DFT results

At the r2SCAN level, the (01-15) surface of Ti2TaMo2 (space group R-3m) shows a work function of 4.56 eV.
At the r2SCAN level, Cu₅Ge₂Se₇ (space group C2, No. 5) shows a bulk elastic modulus of 70 GPa.
According to r2SCAN+D4, Au₃F₈ (gold fluoride) (space group P2₁/c, No. 14) has a volumetric mass density of 7.78 g/cm³ and a ΔE vs. competing phases of -16 meV atom⁻¹.
At the r2SCAN level, the (110) surface of Tb2Ir2Si (space group C2/c) shows a work function of 2.72 eV.
According to LDA, Ti₂MoIr intermetallic (space group Fm-3m, No. 225) has a shear modulus G of 99 GPa and a Young modulus of 260 GPa.
At the r2SCAN level, the (100) facet of La₂MgO₄ (lanthanum magnesium oxide) (space group Cmce, No. 64) shows a surface formation energy of 1.06 J m-2.
At the HSE06 level, Bi₂Sb₂Te₃ (space group R-3m, No. 166) shows a computed bandgap energy of 0.00 eV.
According to r2SCAN, KYCu₂O₄ (potassium yttrium copper oxide) (space group P4/mmm, No. 123) has a maximum local magnetic moment of 0.47 μB, a saturation magnetic polarisation J_s of 0.00 T and a ferromagnetic stabilization energy relative to the lowest competing magnetic order of -40 meV per magnetic atom.